| Compound | Case | Functional | Remark | Result |
|---|---|---|---|---|
| CH3CHI adsorbed on the Ru(0001) surface with 2.5 preadsorbed acetylacetonate ligands per nm² | 1.59 nm² cell, acac: acetylacetonate | rev-vdW-DF2 | this method missed its lab check on clean surfaces | ΔE_f (vs. CH4(g), HI(g), H2(g)) 1.20 eV |
| interstitial O near the interface of SiO2 on the polar faces of 4H-SiC | 4.9 Å into the 4H-SiC from interface 2, the C face, (000-1), of 4H-SiC against SiO2, bonded to 1 C + 2 Si at charge +2, bonded to 3 Si at charge -2, Fermi level at the VBM of 4H-SiC, against O2 molecules | HSE06 hybrid DFT | one site in one model; not checked against measurements | formation energy for a defect charge of +2 0.88 eV; formation energy for a defect charge of +1 0.61 eV; formation energy for a defect charge of 0 0.76 eV; formation energy for a defect charge of -1 4.18 eV; formation energy for a defect charge of -2 6.36 eV |
| Sc(N(CH3)2) adsorbed on Sc/Si-terminated ScSi(010) (axes c < a < b) | - | r2SCAN+rVV10//rev-vdW-DF2 | the same calculation in rev-vdW-DF2 missed its lab check | formation energy referenced to solid Sc and gas-phase CH4, NH3 and H2 1.37 eV |
| COOH adsorbed on Ir(111) precovered with 1.9 acac per nm² | 1.61 nm² cell, acac: acetylacetonate | RPBE//rev-vdW-DF2 | the same calculation in rev-vdW-DF2 missed its lab check on clean surfaces | ΔE_f (vs. H2O(g), CH4(g), H2(g)) 1.79 eV |
| atomic H adsorbed on Si-terminated tetragonal WSi2(112) precovered with 7.2 F per nm² | 1.24 nm² cell | optB88-vdW//rev-vdW-DF2 | the same calculation in rev-vdW-DF2 missed its lab check on clean surfaces; the surface itself rearranges; may include a further rebuilding of the surface | energy of formation from H2(g) -0.26 eV; change in adsorption energy relative to the clean surface (positive = weaker binding) 0.32 eV |
| Ga on Si's site near the interface of SiO2 on the polar faces of Al0.25Ga0.75N | 6.0 Å into the amorphous SiO2 from interface 1, the metal face, (0001), of Al0.25Ga0.75N against SiO2, at a site bonded to 4 O, Fermi level at the VBM of Al0.25Ga0.75N, against α-Ga and Si | r2SCAN meta-GGA | one site in one model; not checked against measurements | formation energy for a defect charge of 0 5.56 eV |